Task: estimate the HSE06 result for CsK2Pt2RbTe4 (space group C2) (-0.5% biaxial strain in the (010) plane).
Answer: calculated smallest direct gap 2.162 eV, energy relative to the unstrained cell 0.369 meV/atom and mean in-plane stress, positive in tension -0.338 GPa

Task: estimate the PBEsol result for BeFe2Si (space group P4/mmm).
Answer: bulk modulus 233 GPa

Task: estimate the r2SCAN result for Al2GeIn2MgSe8 (space group Cm).
Answer: calculated band gap 0.00 eV

Q: What does PBEsol give for CrFe5Al4 (space group P4/mmm) (+0.75% uniaxial strain along [001])?
A: The largest spin moment on one atom is 0.705 μB, the energy relative to the unstrained cell is 0.392 meV/atom and the uniaxial stress, positive in tension is 1.518 GPa.